{"compound": "beta-silicon nitride", "space_group": "P63/m, #176", "system": "pair made of a C substitutional on Si and a P substitutional on Si, charge -1, C1 symmetry, local vibrational mode: the 4th highest of 5, in a phonon gap", "method": "r2SCAN", "share of the mode's kinetic energy (on a nearby Si)": 0.19, "share of the mode's kinetic energy (on an N 1.54 Å from the defect's P)": 0.17, "share of the mode's kinetic energy (on an N 1.68 Å from the defect's P)": 0.17, "share of the mode's kinetic energy (on the defect's P)": 0.10, "share of the mode's kinetic energy (on an N 1.69 Å from the defect's P)": 0.03, "share of the mode's kinetic energy (on an N 1.70 Å from the defect's P)": 0.03}
{"compound": "amorphous Al2O3 with 7.2 F/nm²", "system": "reaction Al* + 3 F* + NH3(g) → Al vacancy + AlF3(NH3)(g) at a top Al atom (originally bonded to 2 O and 2 F), 1.11 nm² cell", "method": "rev-vdW-DF2//r2SCAN+rVV10", "remark": "not checked against measurements; one patch of a glass that a learned potential made; the surface is metastable, as it has a lower form", "overall reaction energy per atom removed [eV]": 1.06}
{"compound": "PH3(ads) on clean Rh(111)", "system": "coverage 1.01 per nm², intact", "method": "r2SCAN+rVV10", "remark": "at best metastable, as a reacted form is lower in r2SCAN+rVV10", "net Bader charge on the adsorbate [e]": 0.28, "work function change on adsorption [eV]": -0.68}
{"compound": "non-crystalline In-Zn oxide of metal composition In:Zn = 1:2", "system": "O atom (bonded to 1 In and 3 Zn; 3.58 Å from the defect) at an O vacancy (charge 0; the missing O was bonded to 1 In and 3 Zn; nearest metals In at 1.3 Å, Zn at 1.7 Å, Zn at 2.4 Å, Zn at 2.6 Å and Zn at 3.5 Å)", "method": "r2SCAN", "remark": "such values missed their lab check; a learned potential made the glass", "quadrupole coupling C_Q of ¹⁷O [MHz]": 2.52, "field-gradient asymmetry η": 0.59}
{"compound": "reaction RuO(Cp)* → Ru(Cp)* + O* on Ru(10-15)", "method": "r2SCAN+rVV10//rev-vdW-DF2", "remark": "this method puts whole depositions too far uphill", "reaction energy (each species adsorbed separately) [eV]": -0.80}
{"compound": "zinc-blende GaSb", "space_group": "F-43m", "system": "F on Sb's site, neutral, F relaxed off the site, like an interstitial beside a vacancy, 1e20 defects/cm³", "method": "r2SCAN + T-matrix and Boltzmann transport", "remark": "this method missed its lab check", "lattice thermal conductivity at 200 K [W/(m K)]": 16.1, "lattice thermal conductivity at 400 K [W/(m K)]": 10.4, "lattice thermal conductivity at 600 K [W/(m K)]": 7.86}
{"compound": "the gas-phase reaction WCp2H2 + HF → WCpH2F + CpH", "method": "ωB97M-V//PBE0-D3(BJ)", "remark": "not checked against measurements; the barrier from the reactants' complex may be much higher", "activation enthalpy at 298 K (one step, from separated reactants) [kJ/mol]": 157.1, "Gibbs energy of activation at 298 K and 1 bar (one step, from separated reactants) [kJ/mol]": 197, "Gibbs energy of activation at 500 K and 1 bar (one step, from separated reactants) [kJ/mol]": 225, "Gibbs energy of activation at 700 K and 1 bar (one step, from separated reactants) [kJ/mol]": 253}
{"compound": "SiHF3(a) → SiF3(a) + H(a) on the Mo(321) facet", "method": "r2SCAN+rVV10//rev-vdW-DF2", "remark": "the same calculation in rev-vdW-DF2 missed its lab check; the path may rise further; it probably has a faster way to split; only an estimate, as no saddle converged", "activation barrier from the adsorbed reactant [eV]": 0.19, "energy of the transition state relative to the gas-phase reactant [eV]": -0.37}
{"compound": "clean Si(001)-2×1", "system": "reaction Si3H8(g) → SiH(SiH3)2* + H* (dissociative adsorption) at neighbouring atoms of two dimers in one row (bare Si and bare Si), 2.36 nm² cell", "method": "transition-state theory on HSE06-D3(BJ)//r2SCAN+rVV10", "remark": "r2SCAN+rVV10 missed its lab check on barriers; a barrierless path may exist; a state with two lone dangling bonds may have a lower, spin-polarized form", "log10 of the rate constant of crossing the barrier in s⁻¹ (from the adsorbed state, 800 °C)": 10.3, "log10 of the rate constant of crossing the barrier in s⁻¹ (from the adsorbed state, 1000 °C)": 10.7}
{"compound": "amorphous InGaZnO4 of low density (5.53 g/cm³)", "system": "O atom (bonded to 2 In and 3 Zn; 3.54 Å from the defect) at an O vacancy holding one H (charge -1; as H on metal; the missing O was bonded to 1 In, 1 Ga and 1 Zn; nearest metals Ga at 1.8 Å, Zn at 1.9 Å, In at 2.6 Å, Ga at 2.8 Å and Ga at 3.4 Å)", "method": "r2SCAN", "remark": "such values missed their lab check; a learned potential made the glass; metals trap two of the electrons, and in HSE06 such forms are almost never as stable as charge +1", "quadrupole coupling C_Q of ¹⁷O [MHz]": -1.40, "field-gradient asymmetry η": 0.47}
{"compound": "gas-phase reaction InBr3 → InBr2 + Br", "method": "a collision-limit estimate on ωB97M-V//PBE0-D3(BJ)", "remark": "not checked against measurements", "log10 of an upper bound on the high-pressure rate constant in s⁻¹ (200 °C)": -15.9, "log10 of an upper bound on the high-pressure rate constant in s⁻¹ (300 °C)": -10.1, "log10 of an upper bound on the high-pressure rate constant in s⁻¹ (400 °C)": -6.0}
{"compound": "the aqueous half-reaction [WO2(OH)2(H2O)2] + e⁻ ⇌ [WO(OH)4(H2O)]⁻", "method": "ωB97M-V/SMD//B3LYP-D4 with 12 explicit outer waters", "remark": "the method's mean absolute error on like measurements is 0.19 V", "standard reduction potential vs SHE [V]": -0.69}
{"compound": "HF2⁻ attack on Si(SiH3)3–Cl (molecular model of silicon after a halogen etch) in water with rupture of the Si–Cl bond", "system": "3 further explicit waters, etchant at 1 mol/L, direct path with no adduct", "method": "PBE0-D3(BJ)/SMD//B3LYP-D4", "remark": "this method missed its lab check; no saddle was found, so a constrained structure stands in for it", "Gibbs energy of the transition state relative to the separated reactants (Si-F forms and Si-Cl breaks, 25 °C) [kJ/mol]": 61.6}
{"compound": "monoclinic hafnium oxide", "system": "Cr substitutional on Hf, charge +2, spin 1, about C1 symmetry, nucleus: Cr with 6 O at 1.65 to 2.18 Å, part of the defect and with the most spin", "method": "DD-PBE0 on HSE06 geometries", "remark": "transition-metal guests' couplings missed their lab check; a lower, rearranged state exists; the orbital term is left out, and may be large", "isotropic ⁵³Cr hyperfine coupling a [MHz]": 15.0, "axial ⁵³Cr hyperfine coupling b (A∥ = a + 2b) [MHz]": 13.4}
{"compound": "otherwise H-covered Ge(001)-2×1", "system": "reaction SiH3Cl(g) → SiH3* + Cl* (dissociative adsorption) at the two atoms of one dimer (bare Ge and bare Ge), 2.56 nm² cell", "method": "transition-state theory on HSE06-D3(BJ)//r2SCAN+rVV10", "remark": "r2SCAN+rVV10 missed its lab check on barriers", "log10 of the rate of crossing the barrier in s⁻¹ (from the gas at 1 Torr, per free site, 300 °C)": 2.2, "log10 of the rate of crossing the barrier in s⁻¹ (from the gas at 1 Torr, per free site, 400 °C)": 2.2, "log10 of the rate of crossing the barrier in s⁻¹ (from the gas at 1 Torr, per free site, 500 °C)": 2.2, "log10 of the rate constant of crossing the barrier in s⁻¹ (from the adsorbed state, 300 °C)": 8.6, "log10 of the rate constant of crossing the barrier in s⁻¹ (from the adsorbed state, 400 °C)": 9.0, "log10 of the rate constant of crossing the barrier in s⁻¹ (from the adsorbed state, 500 °C)": 9.4}
{"compound": "isolated V⁰–Zr⁰ atom pair", "system": "lowest electronic state found", "method": "scalar-relativistic r2SCAN", "highest occupied orbital energy (1.2 Å apart) [eV]": -3.36, "highest occupied orbital energy (1.3 Å apart) [eV]": -2.72, "highest occupied orbital energy (1.4 Å apart) [eV]": -2.30, "highest occupied orbital energy (1.5 Å apart) [eV]": -2.76, "highest occupied orbital energy (1.6 Å apart) [eV]": -3.18, "highest occupied orbital energy (1.8 Å apart) [eV]": -3.54}
{"compound": "clean AlN(10-10) surface", "system": "reaction SiH4(g) → SiH3* + H* (dissociative adsorption; SiH3 goes to the Al atom and H to the N atom) at two top atoms that surface each other across a trough (bare Al and bare N), 1.23 nm² cell", "method": "r2SCAN+rVV10", "remark": "this method missed its lab check on barriers", "activation barrier (from the adsorbed state) [eV]": 0.57, "transition-state energy (relative to the separated reactants) [eV]": 0.02, "reverse barrier [eV]": 1.60}
{"compound": "SiO2(101) (α-cristobalite, single SiOH: 4.9 nm⁻²)", "system": "Al atom (bonded to 4 Cl) of intact adsorbed Al2Cl6, coverage 0.61 per nm²", "method": "PBEsol ΔSCF on r2SCAN+rVV10 geometries", "remark": "its lab check passed, but had no case like this; partly dissociated, with a bond stretched by over 18%; its calibration, in a metal, may not carry over; at best metastable, as a reacted form is lower", "core-level Al 2p3/2 binding energy (from the vacuum level of the adsorbate-free surface, calibrated to one measured line) [eV]": 80.93}
{"compound": "Pt(111) with 0.9 F per nm² on its terrace", "system": "etch step *Pt + *F → PtF(g) (the Pt is an adatom, and takes F from the terrace), 1.07 nm² cell", "method": "rev-vdW-DF2//r2SCAN+rVV10", "remark": "not checked against measurements; its electronic state is in doubt; the open-shell product is less sure", "desorption energy of the gaseous product [eV]": 4.67}
{"compound": "Co(C2H4)Cl/CoAl(110) with mixed Al/Co termination", "method": "r2SCAN+rVV10//rev-vdW-DF2", "remark": "the same calculation in rev-vdW-DF2 missed its lab check; the slab's lower magnetic state isn't used", "formation energy (against Co(s), CH4(g), HCl(g) and H2(g)) [eV]": 0.85}
{"compound": "wurtzite GaN with Zn on 8.33% of the cation sites and Ti on 8.33% of the cation sites", "system": "stress-free, one quasi-random Ga40Zn4Ti4N48 cell", "method": "r2SCAN", "remark": "the same calculation in r2SCAN+rVV10 missed its lab check", "optical permittivity perpendicular to c": 5.75, "optical permittivity along c": 6.06}
{"compound": "gas-phase dissociation AlMe2(AsH3) → AlMe2 + AsH3", "method": "PBE0-D3(BJ)//ωB97X-D3(BJ)", "remark": "not checked against measurements", "bond dissociation energy at 0 K [eV]": 0.37}
{"compound": "amorphous 2:2:1 indium-gallium-zinc oxide", "system": "Ga atom (bonded to 4 O; 3.69 Å from the defect) at interstitial H (charge -1; as H on metal; nearest metals Zn at 1.8 Å, In at 1.8 Å, Ga at 2.5 Å, Ga at 3.1 Å and In at 3.2 Å)", "method": "HSE06 on r2SCAN geometries", "remark": "such values missed their lab check; a learned potential made the glass; usually not the lowest form at this charge", "quadrupole coupling C_Q of ⁷¹Ga [MHz]": -7.8}
{"compound": "bixbyite indium oxide", "space_group": "Ia-3, #206", "system": "Zn substitutional on In, charge -1, on the In site with 6 O at 2.18 Å, atom: In with 6 O at 2.14 to 2.24 Å, 3.3 Å from the defect", "method": "HSE06 ΔSCF on r2SCAN geometries", "remark": "such values missed their lab check, which had only other elements", "core-level In 3d binding-energy shift (relative to the same site in the perfect crystal) [eV]": -0.45, "core-level In 3d binding-energy shift (relative to the mean over In's sites in the perfect crystal) [eV]": -0.43}
{"compound": "w-AlN:Y with Y at 33.3% of cation sites", "system": "(0001) film at -2% biaxial strain, one quasi-random Al32Y16N48 cell, single domain", "method": "r2SCAN", "remark": "not checked against measurements", "piezoelectric constant e33 [C/m²]": 1.58, "piezoelectric constant e31 [C/m²]": -0.89, "piezoelectric constant e15 [C/m²]": -0.62, "piezoelectric constant e31,f of a clamped film [C/m²]": -1.68}
{"compound": "clean TiN(100)", "system": "C atom (bonded to 3 H and O; one of 4 alike) of intact adsorbed Hf(OMe)4, coverage 0.86 per nm²", "method": "r2SCAN ΔSCF on r2SCAN+rVV10 geometries", "remark": "its lab check passed, but had no case like this", "core-level C 1s binding energy (from the Fermi level, calibrated to one measured line) [eV]": 287.34}
{"compound": "polar orthorhombic (Pca21) ZrO2 with Ti on 9.38% of the cation sites", "system": "stress-free, one quasi-random Zr29Ti3O64 cell, single domain, axis 1 the long one and 3 along the polarization as counted from fluorite", "method": "LDA", "remark": "not checked against measurements", "piezoelectric constant e33 [C/m²]": -2.51, "piezoelectric constant e31 [C/m²]": -2.70, "piezoelectric constant e32 [C/m²]": -2.50, "piezoelectric constant e15 [C/m²]": -0.46, "piezoelectric constant e24 [C/m²]": 0.77}
{"compound": "non-crystalline In-Zn oxide of metal composition In:Zn = 1:3", "system": "O atom (bonded to 2 In and 2 Zn; 3.99 Å from the defect) at interstitial H (charge +1; as a hydroxyl; nearest metals Zn at 2.3 Å, In at 2.5 Å, Zn at 2.7 Å, Zn at 2.7 Å and Zn at 2.8 Å)", "method": "LAK on r2SCAN geometries", "remark": "such values missed their lab check; a learned potential made the glass; includes a lasting rearrangement of the glass", "quadrupole coupling C_Q of ¹⁷O [MHz]": 3.15}
{"compound": "gaseous [Lu(NEt2)3]2", "method": "PBE0-D3(BJ)", "shortest Lu-N distance (centre to ligand) [Å]": 2.121, "longest Lu-N distance (centre to ligand) [Å]": 2.335, "intrinsic atomic orbital charge on the central Lu [e]": 1.10, "Bader charge on the central Lu [e]": 2.07, "distance between the two central atoms [Å]": 3.389}
{"compound": "O-site N in amorphous Ga-Zn mixed oxide ([Ga]:[Zn] = 1:2)", "system": "charge -1, as a nitride ion, with N bonded to Ga at 1.83 Å, Ga at 1.86 Å, Zn at 1.97 Å, Zn at 2.02 Å", "method": "r2SCAN", "remark": "a learned potential made the glass", "highest harmonic wavenumber of the defect's atoms, with the host held [cm-1]": 770, "Bader charge of that N [e]": -1.61}
{"compound": "the gas-phase ion-pair formation e⁻ + Ru(CO)3 → Ru(CO)2⁻ + CO⁺ + e⁻", "method": "ωB97M-V//ωB97X-D3(BJ)", "remark": "not checked against measurements", "thermochemical threshold energy at 0 K [eV]": 14.57}
{"compound": "oxidative addition W(CO)5(g) + HCl(g) → WHCl(CO)5(g)", "method": "r2SCAN-D4//ωB97X-D3(BJ)", "remark": "the same calculation in ωB97M-V missed its lab check on transition metals' reaction enthalpies", "reaction enthalpy at 298 K [kJ/mol]": -88.2}